Simulation summary

## rock-salt MnO (Fm-3m), (001) surface, 8.7 Å film
optB88-vdW results
remark: not the ground state
surface energy σ: 1.0 J m⁻²

## (100)-oriented Mo2Ga5 surface (P4/mbm), 13.7 Å thick
PET-OMat-S (machine-learned potential) results
surface energy σ: 1.3 J m⁻²

## (10-11)-oriented GeSb2Te4 surface (R-3m), 11.0 Å thick
PET-MAD-S 1.6 (machine-learned potential) results
surface energy σ: 0.2 J m⁻²

## (11-20)-oriented ZrSiC2 surface (R3m), 8.2 Å thick
PBE+rVV10L results
remark: doubtful: it includes the strain energy of another functional's geometry
surface energy σ: 1.5 J m⁻²

## (11-20)-oriented LiCuPb surface (P6_3/mmc), 9.3 Å thick
r²SCAN results
remark: doubtful: it includes the strain energy of another functional's geometry
surface energy σ: 0.8 J m⁻²

## (010)-oriented TiMo surface (Cmmm), 11.7 Å thick
PBE+D2 results
remark: doubtful: it includes the strain energy of another functional's geometry
surface energy σ: 2.7 J m⁻²

## (100)-oriented ordered Zr0.5Ti0.5Si surface (Pmn2_1), 3.7 Å thick
PET-OMAD-S (machine-learned potential) results
surface energy σ: 2.1 J m⁻²

## (010)-oriented LiNb2O5 surface (Pmmn), 18.2 Å thick
GGA-PBEsol results
surface energy σ: 0.8 J m⁻²

## Ca2NBr (R-3m), (11-20) surface, 7.3 Å film
SevenNet-l3i5 (machine-learned potential) results
surface energy σ: 0.6 J m⁻²

## Si5C3Ge2 (C2), (100) surface, 11.4 Å film
GGA-PBEsol results
surface energy σ: 1.8 J m⁻²

## (001)-oriented bcc Fe surface (Im-3m), 7.0 Å thick
GGA-PBEsol results
surface energy σ: 3.0 J m⁻²
lab value: Fe (δ, Im-3m): mean surface energy 2.22 J/m² (high temperature, printed temperature unit doubtful)

## (101)-oriented Co2B surface (I4/mcm), 8.1 Å thick
PET-OMat-S (machine-learned potential) results
surface energy σ: 2.7 J m⁻²

## (110)-oriented Ti2CN surface (P4/mmm), 4.2 Å thick
GGA-PBEsol results
surface energy σ: 1.8 J m⁻²

## (001)-oriented alpha-NaVO3 surface (C2/c), 11.2 Å thick
CHGNet 0.3.0 (machine-learned potential) results
surface energy σ: 0.3 J m⁻²

## (11-20)-oriented Si3CGe2 surface (P3m1), 5.5 Å thick
PET-OMat-S (machine-learned potential) results
surface energy σ: 0.7 J m⁻²

## (100)-oriented Mg3H2Cl4 surface (I4/mmm), 7.3 Å thick
MACE-MPA-0 (machine-learned potential) results
surface energy σ: 0.0 J m⁻²

## (11-20)-oriented YLuO3 surface (P3m1), 3.6 Å thick
SevenNet-0 (machine-learned potential) results
surface energy σ: 1.2 J m⁻²

## (110)-oriented VTaC2 surface (P4/mmm), 8.7 Å thick
GGA-PBE results
surface energy σ: 1.4 J m⁻²

## (11-20)-oriented L11 CoPt surface, 8.0 Å thick
CHGNet 0.3.0 (machine-learned potential) results
surface energy σ: 1.3 J m⁻²

## (10-10)-oriented wurtzite ZnO surface, 8.4 Å thick
PET-OMAD-S (machine-learned potential) results
surface energy σ: 1.0 J m⁻²

## (100)-oriented polar orthorhombic ZrO2 surface, 5.3 Å thick
PET-OMat-S (machine-learned potential) results
surface energy σ: 1.0 J m⁻²
lab value: ZrO2 (phase not stated): mean surface energy 0.6 J/m²

## rock-salt ScS (Fm-3m), (110) surface, 5.5 Å film
GGA-PBEsol results
surface energy σ: 1.1 J m⁻²

## TiTaCo2Si2 (Pmn21), (100) surface, 7.3 Å film
GGA-PBEsol results
surface energy σ: 3.2 J m⁻²

## zinc-blende InP (F-43m), (110) surface, 12.5 Å film
PW91 results
remark: doubtful: it includes the strain energy of another functional's geometry
surface energy σ: 0.6 J m⁻²
lab value: surface energy 0.86 J/m² ((110) face, fracture surface energy)

## alpha-Zr (P63/mmc), (10-11) surface, 12.1 Å film
EAM (force field) results
surface energy σ: 1.3 J m⁻²
lab value: Zr (α (hcp), P63/mmc): mean surface energy 1.9 J/m²

## (100)-oriented Cu3Al4 surface (C2/m), 8.8 Å thick
EAM (force field) results
surface energy σ: 1.2 J m⁻²

## (010)-oriented W4Ag surface (Fmmm), 4.5 Å thick
EAM (force field) results
surface energy σ: 2.1 J m⁻²

## (10-10)-oriented NiAs-type NiBi surface, 10.9 Å thick
GGA-PBE results
surface energy σ: 0.7 J m⁻²

## (10-10)-oriented layered hexagonal AlN surface (P6_3/mmc), 11.5 Å thick
GGA-PBE results
surface energy σ: 1.8 J m⁻²

## (110)-oriented zinc-blende FeN surface (F-43m), 10.3 Å thick
r²SCAN results
remark: doubtful: this method may have relaxed the cell to another structure than the given one
surface energy σ: 1.8 J m⁻²

## (111)-oriented vacancy-ordered double perovskite Cs2TeCl6 surface, 6.0 Å thick
GGA-PBEsol results
surface energy σ: 0.1 J m⁻²

## (0001)-oriented β-Sn3N4 surface, 5.2 Å thick
BLYP results
remark: doubtful: it includes the strain energy of another functional's geometry
surface energy σ: 1.4 J m⁻²